DFT results

## triclinic Ge4SeS3 in P-1, No. 2, Si_Se, ordered alloy
r2SCAN+rVV10 results
shortest Si–S bond length, q = +4: 2.19 angstrom
Si dopant offset from the lattice site at q = +4: 2.25 angstrom
shortest Si–S bond length, q = +2: 2.25 angstrom
Si dopant offset from the lattice site at q = +2: 1.10 angstrom
shortest Si–S bond length, q = +1: 2.27 angstrom
Si dopant offset from the lattice site at q = +1: 1.04 angstrom